First-principles data

crystal & space group & method & computed band gap [eV] \\
\hline
LiBiF6 & #149 & HISS+SOC & 6.62 \\
ZrReSi & P-62m & DFT-PBEsol & 0.00 \\
Sn4O & #221 & DFT-HSE06 & 0.00 \\
Nb3Ag2 & #139 & DFT-HSE06 & 0.00 \\